4H-SiC in P6₃mc, No. 186, C–Mg complex (Cᵢ–Mg_Si), 4H, q = -1, Cs symmetry
functional: RPBE at r²SCAN's lattice
length of the defect's C-C bond: 1.291 angstrom

C in Fd3̄m, No. 227, C–C complex (Cᵢ–Cᵢ), charge state -1, C1 symmetry
functional: HSE06 at r²SCAN's lattice
minimum C-C bond distance at the defect site: 1.278 angstrom
d(C–C), 2nd shortest at the defect: 1.356 angstrom